Compound & Space group & Case & Theory & Remark & Highest-frequency Γ mode without LO–TO splitting [cm⁻¹] \\
\hline
cubic titanium trialuminide & - & under uniaxial strain of -1% in the [110] direction & EAM (force field) & without LO-TO splitting & 401 \\
LiRhSe2 & R-3m & - & DFT (PBEsol) & without LO-TO splitting & 230 \\
Co$_3$AgPt$_2$Sb$_6$ & R-3 & - & PET-OMat-S (machine-learned potential) & without LO-TO splitting & 228 \\
Cd₃SSeTe & Imm2 & - & PET-OMAD-S (machine-learned potential) & without LO-TO splitting & 200 \\